First-principles data

Sr2TiNbO6 (P4/mmm)
functional: SevenNet-l3i5 (machine-learned potential)
enthalpy of formation: -2.96 eV per atom

K2TaSbO6 (Fm-3m)
functional: DFT (PBEsol)
enthalpy of formation: -2.22 eV per atom

InGaS₃ (#161)
functional: DFT (LDA)
remark: doubtful: it includes the strain energy of another functional's geometry
enthalpy of formation: -0.65 eV per atom

Pb₂Cd₄Se₃Te₃ (#156)
functional: DFT (LDA)
enthalpy of formation: -0.25 eV per atom

Pb₂RuSnO₆ (#123)
functional: DFT (PBE)
remark: doubtful: it includes the strain energy of another functional's geometry
enthalpy of formation: -1.08 eV per atom

Y2ScGaN4 (P2/m)
functional: DFT (PBEsol)
enthalpy of formation: -1.40 eV per atom

Pb₃CdSn₂Te₆ (#65)
functional: MS2
remark: doubtful: it includes the strain energy of another functional's geometry
enthalpy of formation: -0.31 eV per atom

Zr₂TiN₃ (#164)
functional: DFT (PBEsol)
enthalpy of formation: -1.89 eV per atom

TiCrC2 (R-3m)
functional: DFT (r2SCAN)
remark: doubtful: it includes the strain energy of another functional's geometry
enthalpy of formation: -0.42 eV per atom

Zr₂VRu₃Si₃ (#38)
functional: DFT (PBE)
enthalpy of formation: -0.78 eV per atom

TaWS4 (P-6m2)
functional: optB88-vdW
enthalpy of formation: -1.16 eV per atom

Pb₂ZrGeO₆ (#38)
functional: MS2
remark: doubtful: it includes the strain energy of another functional's geometry
enthalpy of formation: -2.08 eV per atom

4H-ZnS
functional: DFT (r2SCAN)
enthalpy of formation: -0.98 eV per atom
measured: ZnS (phase not stated): formation enthalpy -205.3 kJ/mol, or -1.064 eV/atom (298 K)

Pb₂TiSnO₆ (#225)
functional: AM05
enthalpy of formation: -1.83 eV per atom

LiPt (#198)
functional: PET-MAD-S 1.6 (machine-learned potential)
enthalpy of formation: -0.41 eV per atom

Al₄TeSeS₂ (#156)
functional: PET-OMAD-S+D3(BJ) (machine-learned potential)
enthalpy of formation: -0.60 eV per atom

Sr₂OI₂ (#65)
functional: WC
enthalpy of formation: -2.37 eV per atom

CaCu3Pt4O12 (Im-3)
functional: DFT (PBE)
enthalpy of formation: -0.75 eV per atom

IrCo₃Si₈ (#65)
functional: DFT (PBE)
remark: doubtful: it includes the strain energy of another functional's geometry
enthalpy of formation: -0.44 eV per atom

HfZrGe₂O₈ (#12)
functional: WC
remark: doubtful: it includes the strain energy of another functional's geometry
enthalpy of formation: -2.62 eV per atom

Cu₂SiO₄ (#141)
functional: DFT (PBEsol)
enthalpy of formation: -1.45 eV per atom

Hf₆TaC₇ (#12)
functional: DFT (PBE)
enthalpy of formation: -0.98 eV per atom

Mo2Ru2CN3 (P3m1)
functional: DFT (LDA)
remark: doubtful: it includes the strain energy of another functional's geometry
enthalpy of formation: -0.01 eV per atom

CdSnSeTe (#123)
functional: PET-MAD-S 1.6 (machine-learned potential)
enthalpy of formation: -0.42 eV per atom